First-principles data

compound & space group & functional & remark & site magnetic moment (max.) [μ_B] & magnetization [T] & E(lowest non-FM order) − E(FM) [meV per magnetic atom] \\
\hline
Li4Cr3Ti3Nb2O16 & Cm & r²SCAN+U & the magnetic order is undecided & 2.41 & 0.16 & -18 \\
CrCuTeO6 & Pc & r²SCAN+U & - & 1.79 & 0.12 & -22 \\